DFT results

With RPBE at r2SCAN's lattice, we obtain for the complex formed by substitutional C and substitutional Sb (C(Si)–Sb(Si)) in c-Si (charge 0, C3v symmetry) an average C–Si bond length (3 bonds of the defect C, 64-site supercell, single k-point) of 1.973 Å.